Simulation summary

Task: estimate the r²SCAN+rVV10 result for Ta₂O₄(CO₃) (space group P2₁/c).
Answer: volume 11.3 Å³/atom

Q: What does r²SCAN give for beta-Ca₃N₂?
A: The volume is 18.1 Å³/atom.

Q: What does HSE06 give for SrZnBeN₂ (space group Fmmm)?
A: The calculated band gap is 2.65 eV.

Q: What does r²SCAN+rVV10 give for a (100) slab of VSI (space group C2/m)?
A: The surface energy is 0.15 J/m2.